DFT results

HSE06 hybrid DFT predicts that La8Ge5As (I-4) has a near-Fermi-level density of states (DOS, window half-width ≈ 0.4 eV) of 0.546 states/eV per atom.

rev-vdW-DF2 gives Co6NbTi (Fm-3m, No. 225) a near-Fermi-level density of states (DOS, window half-width ≈ 0.4 eV) of 1.206 states/eV per atom.

HSE06 hybrid DFT gives Pd-site Co (Co_Pd) (4-fold site) in RhPd3Y2Ge4 (C222, No. 21) (1/9 substitution) a near-Fermi-level density of states (DOS, window half-width ≈ 0.4 eV) of 0.370 states/eV per atom.

DFT (PBEsol) gives neutral antisite Pd on the Mg sublattice (Pd_Mg) in AlCuPdY3Mg3 (P3, No. 143) (27-atom supercell) a near-Fermi-level density of states (DOS, window half-width ≈ 0.4 eV) of 0.747 states/eV per atom.

DFT-LDA predicts that ZnZrSc2 (P4/mmm, No. 123) has a near-Fermi-level density of states (DOS, window half-width ≈ 0.4 eV) of 1.083 states/eV per atom.

HSE06 hybrid DFT gives Cu substituting for In in Pd3In (Pm-3m) (25% Cu) a near-Fermi-level density of states (DOS, window half-width ≈ 0.4 eV) of 0.579 states/eV per atom.

HSE06 hybrid DFT predicts that In5MgO8 (F-43m, No. 216) has a near-Fermi-level density of states (DOS, window half-width ≈ 0.4 eV) of 0.069 states/eV per atom.

SOGGA11 predicts that Ge6SiC (R3m) has a near-Fermi-level density of states (DOS, window half-width ≈ 0.4 eV) of 0.119 states/eV per atom.

vdW-DF-cx predicts that Ge5Si9C2 (Pmm2, No. 25) has a near-Fermi-level density of states (DOS, window half-width ≈ 0.4 eV) of 0.048 states/eV per atom.

BEEF-vdW gives neutral antisite Sc on the Ir sublattice (Sc_Ir) in Sn3NiIr2Sc3 (P31m, No. 157) (27-atom supercell) a near-Fermi-level density of states (DOS, window half-width ≈ 0.4 eV) of 0.447 states/eV per atom.

r2SCAN+SOC predicts that Se substituting for S (next to 1 Mg and 3 Ti) in Mg2ScTi3S8 (R-3m) (1 in 16) (remark: doubtful: the average over energy may be far from the value at the Fermi level itself, and can even change the other way) has a near-Fermi-level density of states (DOS, window half-width ≈ 0.4 eV) of 0.638 states/eV per atom.

BEEF-vdW predicts that NbWMo2 (F-43m) (remark: doubtful) has a near-Fermi-level density of states (DOS, window half-width ≈ 0.4 eV) of 0.523 states/eV per atom.

DFT-LDA gives a neutral vacancy on the P sublattice (V_P) in Sc3P (Pnma, No. 62) (32-atom supercell) a near-Fermi-level density of states (DOS, window half-width ≈ 0.4 eV) of 1.229 states/eV per atom.

HSE06 hybrid DFT predicts that neutral antisite Al on the Cu sublattice (Al_Cu) in Al2Cu2Co2TiHf (P-4m2, No. 115) (32-atom supercell) has a near-Fermi-level density of states (DOS, window half-width ≈ 0.4 eV) of 0.508 states/eV per atom.

HSE06 hybrid DFT gives neutral interstitial H (H_i) in Nb7TaN5 (Amm2, No. 38) (26-atom supercell) a near-Fermi-level density of states (DOS, window half-width ≈ 0.4 eV) of 0.435 states/eV per atom.

r2SCAN-L predicts that NbTaZr2N4 (P3m1, No. 156) has a near-Fermi-level density of states (DOS, window half-width ≈ 0.4 eV) of 0.302 states/eV per atom.